Simulation summary

clean (-111)-oriented monoclinic ZrO2 surface, N atom (bonded to 2 N, and to Zr of the surface) of intact adsorbed benzotriazole, coverage 0.75 per nm² by r2SCAN+rVV10 -> min. N-N bond distance 1.31 Å, d_max(N–N) 1.32 Å, adsorbate–surface N–Zr bond length 2.59 Å, height relative to the topmost heavy atom of the surface before adsorption 1.0 Å